{"compound": "β-gallium sesquioxide", "space_group": "C2/m", "system": "interstitial Fe (Feᵢ), q = +3, S = 5/2, n_def = 1×10²⁰ cm⁻³, without phonon–carrier scattering, orientational average", "method": "r2SCAN + T-matrix and Boltzmann transport", "remark": "this method missed its lab check on dopants that give free carriers; the defect's scattering is probably a little low; leaves out scattering by the defect's spin or reorientation; probably a little high, from the phonon mesh", "reduction in lattice thermal conductivity at 300 K [%]": 36, "additional thermal resistivity at 300 K [m K/kW]": 30}
{"compound": "wurtzite beryllium monoxide", "system": "substitutional Ga on the Be site (Ga_Be), q = -1, defect density 1×10²⁰ cm⁻³, without phonon-carrier scattering, orientational average", "method": "HSE06 (partly with r2SCAN force constants) + T-matrix and Boltzmann transport", "remark": "the same calculation in r2SCAN missed its lab check on dopants that give free carriers; the defect's scattering is probably a little low", "reduction in lattice thermal conductivity at 300 K [%]": 70, "additional thermal resistivity at 300 K [m K/kW]": 6.1}
{"compound": "zinc-blende carborundum", "system": "interstitial N (Nᵢ), q = +1, S = 2/2, without phonon–carrier scattering, n_def = 1×10²⁰ cm⁻³", "method": "HSE06 (partly with r2SCAN force constants) + T-matrix and Boltzmann transport", "remark": "the same calculation in r2SCAN missed its lab check on dopants that give free carriers; the defect's scattering is probably a little low; leaves out scattering by the defect's spin or reorientation; may not be converged in the phonon mesh; from a small supercell, whose images affect the defect strongly", "reduction in lattice thermal conductivity at 300 K [%]": 50, "additional thermal resistivity at 300 K [m K/kW]": 1.9}
{"compound": "zinc-blende GaP", "space_group": "F-43m", "system": "interstitial C, charge +1, 1 unpaired electron, no free-carrier scattering, 1e20 defects/cm³", "method": "HSE06 (partly with r2SCAN force constants) + T-matrix and Boltzmann transport", "remark": "the same calculation in r2SCAN missed its lab check on dopants that give free carriers; the defect's scattering is probably a little low; leaves out scattering by the defect's spin or reorientation; from a small supercell, whose images affect the defect strongly", "reduction in lattice thermal conductivity at 300 K [%]": 66, "additional thermal resistivity at 300 K [m K/kW]": 17}
{"compound": "m-zirconium(IV) oxide", "system": "substitutional H on the O site (H_O), 3-fold O site, q = -1, 1e20 cm⁻³ defects, no phonon-carrier scattering, isotropic average", "method": "PBEsol (partly with r2SCAN force constants) + T-matrix and Boltzmann transport", "remark": "the same calculation in r2SCAN missed its lab check on dopants that give free carriers; the defect's scattering is probably a little low; the change in the bonds probably reaches beyond the atoms calculated; the host's anharmonic force constants fit less well than usual; rough, as an atom is too loosely held to be harmonic; sensitive to a small gap between the defect's levels", "reduction in lattice thermal conductivity at 300 K [%]": 15, "additional thermal resistivity at 300 K [m K/kW]": 17}